{"compound": "HfSeS", "space_group": "P-3m1", "system": "4 + 4 superlattice", "method": "r²SCAN+D3(BJ)", "volume [Å³ per atom]": 23.6}
{"compound": "hcp aluminum", "system": "-0.8% [0001] uniaxial strain", "method": "vdW-DF3-opt1", "lowest optical phonon at the zone centre (negative if imaginary) [cm⁻¹]": 138.5}
{"compound": "L12 trinickel silicide", "observed": "formation enthalpy = -149 kJ/mol (298 K)", "method": "DFT-PBEsol", "energy of formation [eV per atom]": -0.52}
{"compound": "VWS3Se", "space_group": "P3m1", "method": "r²SCAN+D3(BJ)", "net moment [μB per atom]": 0.16}
{"compound": "tetragonal Ba3Ti2S7", "space_group": "I4/mmm", "method": "HSE12", "calculated band gap [eV]": 0.84}
{"compound": "tetragonal SrHg2Sn2", "space_group": "I4/mmm", "method": "PET-OMAD-S (machine-learned potential)", "energy of formation [eV per atom]": -0.41}
{"compound": "orthorhombic Y2Pt2Ni", "space_group": "Immm", "method": "DFT-r2SCAN", "volume [Å³ per atom]": 19.7}
{"compound": "monoclinic Sr2PdSn3", "space_group": "Cm", "method": "MACE-MPA-0 (machine-learned potential)", "remark": "without LO-TO splitting", "top optical phonon [cm⁻¹]": 141}